PBEsol predicts that a neutral H interstitial in Hf2NbN3 [Immm] (30-atom cell) has an electronic density of states near the Fermi level (within about 0.4 eV) of 0.293 states/eV per atom.
optB88-vdW predicts that In3Te4 [No. 166] has an electronic density of states near the Fermi level (within about 0.4 eV) of 0.263 states/eV per atom.